DFT results

r2SCAN run on PtAuO₂ (space group P2/m, no. 10), -3% strain applied along the [001] axis finished: cell volume per atom = 14.1 A^3/atom
r2SCAN run on FeTi₂S₄ (space group Fd3̄m, no. 227), pressurized to 2 GPa finished: calculated energy band gap = 0.00 eV
PBEsol run on CuIr7 (space group Fm-3m) finished: electronic density of states near the Fermi level (within about 0.2 eV) = 1.335 states/eV per atom
rSCAN run on YAl2Ga6 (space group P6/mmm) (remark: doubtful: the k-mesh, or the interpolation on it, may be too coarse) finished: electronic density of states near the Fermi level (within about 0.2 eV) = 0.319 states/eV per atom